First-principles data

According to DFT (PBE), the (010) surface of monoclinic Ta3ZrC4 (P21/m, no. 11) (t_film = 4.8 Å) has an electronic density of states near the Fermi level (within about 0.2 eV) of 0.665 states/eV per atom.
At the DFT-LDA level, the (110) surface of B2 HgLa (t_film = 8.3 Å) shows an electronic density of states near the Fermi level (within about 0.2 eV) of 1.161 states/eV per atom.
At the DFT (PBEsol) level, the (001) surface of CoPt (P2/m) (6.5 Å film) shows an electronic density of states near the Fermi level (within about 0.2 eV) of 1.182 states/eV per atom, a spin polarization near the Fermi level of -64.07 % and a largest on-site spin moment of 1.919 Bohr magnetons.
According to PBE+D3(BJ), the (111) surface of L12 MgAg3 (t_film = 9.6 Å) (remark: doubtful: the k-mesh, or the interpolation on it, may be too coarse) has an electronic density of states near the Fermi level (within about 0.2 eV) of 0.342 states/eV per atom.
According to r2SCAN meta-GGA, VMoC (I-4m2) has an electronic density of states near the Fermi level (within about 0.2 eV) of 0.701 states/eV per atom.
According to DFT (PBEsol), a (100) slab of BiIn (thickness ≈ 12 Å, P substituted for the outermost Bi) (remark: doubtful) has an electronic density of states near the Fermi level (within about 0.2 eV) of 0.240 states/eV per atom.
According to WC, Fe2STe (P21/m) (remark: doubtful) has an electronic density of states near the Fermi level (within about 0.2 eV) of 0.565 states/eV per atom, a spin polarization near the Fermi level of 17.13 % and a largest on-site spin moment of 1.995 Bohr magnetons.
At the r2SCAN meta-GGA level, the (100) surface of tetragonal Co2LaB2 (I4/mmm, no. 139) (t_film = 3.6 Å) shows an electronic density of states near the Fermi level (within about 0.2 eV) of 0.438 states/eV per atom.
According to optB88-vdW, monoclinic Ti5C2N3 (C2/m, no. 12) has an electronic density of states near the Fermi level (within about 0.2 eV) of 0.344 states/eV per atom.
According to r2SCAN meta-GGA, tetragonal NiFe2Ru (P4/mmm, no. 123) has an electronic density of states near the Fermi level (within about 0.2 eV) of 0.945 states/eV per atom, a Fermi-surface average of v_F of 2.475 10⁵ m/s, a spin polarization near the Fermi level of -48.61 % and a largest on-site spin moment of 3.221 Bohr magnetons.
According to DFT (PBE), the (100) surface of orthorhombic WGeSi (Cmmm, no. 65) (t_film = 9.3 Å) has an electronic density of states near the Fermi level (within about 0.2 eV) of 0.592 states/eV per atom.
At the DFT (PBE) level, orthorhombic FeMo2 (Fmmm, no. 69) shows an electronic density of states near the Fermi level (within about 0.2 eV) of 0.689 states/eV per atom, a Fermi-surface average of v_F of 5.279 10⁵ m/s, a spin polarization near the Fermi level of 9.21 % and a largest on-site spin moment of 2.313 Bohr magnetons.
According to DFT (PBEsol), the (110) surface of tetragonal AlZnV2 (P4/mmm, no. 123) (t_film = 9.1 Å) has an electronic density of states near the Fermi level (within about 0.2 eV) of 0.804 states/eV per atom.
At the r2SCAN meta-GGA level, tetragonal Pd5CoI2 (I4/mmm, no. 139) shows an electronic density of states near the Fermi level (within about 0.2 eV) of 0.955 states/eV per atom, a spin polarization near the Fermi level of -51.48 % and a largest on-site spin moment of 2.549 Bohr magnetons.
At the DFT (PBEsol) level, a (001) film of Fe (about 8 Å thick) (remark: doubtful) shows an electronic density of states near the Fermi level (within about 0.2 eV) of 2.237 states/eV per atom.
At the DFT-LDA level, the (110) surface of B2 RuSi (t_film = 8.3 Å) (remark: doubtful) shows an electronic density of states near the Fermi level (within about 0.2 eV) of 0.501 states/eV per atom.
According to r2SCAN meta-GGA, the (010) surface of orthorhombic TiHfCSi (Pmc21, no. 26) (t_film = 9.6 Å) has an electronic density of states near the Fermi level (within about 0.2 eV) of 0.451 states/eV per atom.
According to PW91, tetragonal AgCo3 (I4/mmm, no. 139) has an electronic density of states near the Fermi level (within about 0.2 eV) of 1.326 states/eV per atom, a Fermi-surface average of v_F of 2.552 10⁵ m/s, a spin polarization near the Fermi level of -77.59 % and a largest on-site spin moment of 1.763 Bohr magnetons.
According to DFT (PBEsol), a two-dimensional (2D) nanosheet of monoclinic PdTa2S6 (C2/m, no. 12) (number of layers: 2) (remark: doubtful: the k-mesh, or the interpolation on it, may be too coarse) has an electronic density of states near the Fermi level (within about 0.2 eV) of 0.153 states/eV per atom.
According to DFT-LDA, tetragonal Ag3Ni (P4/mmm, no. 123) (remark: doubtful) has an electronic density of states near the Fermi level (within about 0.2 eV) of 0.544 states/eV per atom.
At the DFT-LDA level, the (101) surface of C16 Zr2Ni (I4/mcm) (10.2 Å film) shows an electronic density of states near the Fermi level (within about 0.2 eV) of 1.216 states/eV per atom.
According to DFT-LDA, a (100) slab of InAu3 (thickness ≈ 7 Å, Co substituted for the outermost Au) has an electronic density of states near the Fermi level (within about 0.2 eV) of 1.685 states/eV per atom, a spin polarization near the Fermi level of -72.20 % and a largest on-site spin moment of 1.720 Bohr magnetons.
At the DFT (PBE) level, the (010) surface of orthorhombic Co2Pd4Si3 (Amm2, no. 38) (t_film = 5.2 Å) shows an electronic density of states near the Fermi level (within about 0.2 eV) of 0.707 states/eV per atom, a spin polarization near the Fermi level of -56.66 % and a largest on-site spin moment of 0.923 Bohr magnetons.
At the DFT (PBEsol) level, the (100) surface of orthorhombic ordered Hf0.25Ti0.75 (Imm2, no. 44) (t_film = 6.0 Å) (remark: doubtful) shows an electronic density of states near the Fermi level (within about 0.2 eV) of 1.272 states/eV per atom.
According to PBE+D3(BJ), the (100) surface of tetragonal In4CuAg (I422, no. 97) (t_film = 13.5 Å) (remark: doubtful) has an electronic density of states near the Fermi level (within about 0.2 eV) of 0.411 states/eV per atom.
At the DFT (PBEsol) level, the (11-20) surface of hexagonal PdSe (P63/mmc, no. 194) (t_film = 3.8 Å) shows an electronic density of states near the Fermi level (within about 0.2 eV) of 0.986 states/eV per atom.
According to DFT-LDA, a two-dimensional (2D) nanosheet of orthorhombic ordered W0.5Mo0.5Te2 (Pmn21, no. 31) (thickness 1 layer) has an electronic density of states near the Fermi level (within about 0.2 eV) of 0.205 states/eV per atom.
According to RPBE, the (0001) surface of InAl3 (P63/mmc) (7.7 Å film) (remark: doubtful) has an electronic density of states near the Fermi level (within about 0.2 eV) of 0.548 states/eV per atom.
According to r2SCAN meta-GGA, the (110) surface of tetragonal IrLaP (I41md, no. 109) (t_film = 5.8 Å) has an electronic density of states near the Fermi level (within about 0.2 eV) of 0.423 states/eV per atom.
At the DFT (PBE) level, the (010) surface of orthorhombic MoWNb (Fmm2, no. 42) (t_film = 6.7 Å) shows an electronic density of states near the Fermi level (within about 0.2 eV) of 1.014 states/eV per atom.
According to DFT (PBEsol), the (100) surface of NbGa3 (I4/mmm) (7.7 Å film) has an electronic density of states near the Fermi level (within about 0.2 eV) of 0.567 states/eV per atom.
According to DFT (PBEsol), the (11-20) surface of rhombohedral VSiC2 (R3m, no. 160) (t_film = 9.2 Å) has an electronic density of states near the Fermi level (within about 0.2 eV) of 0.442 states/eV per atom.